unsupported 6-cation-layer (001) slab cleaved from ferroelectric o-Hf0.5Zr0.5O2 (Pca21), polar axis c, Hf and Zr in alternate planes, 1×2 cell, with 2 × (OH⁻ added on the positive face and H⁺ added on the negative face), doped with 1 Ce for Hf per 53 Å² cell, dopants in the outermost cation layer at the polarization's negative face by r2SCAN+rVV10 (remark: this method missed its lab check) -> segregation energy of Ce from the film's middle, negative if favorable -1.006 eV per Ce